## amorphous LaAlO₃ with one added Rh atom, q = 0, cell-to-cell mean
r²SCAN+rVV10 on r²SCAN geometries results
remark: not checked against measurements; a learned potential made the glass
barrier for 10 Å migration out of its deepest site: 1.74 eV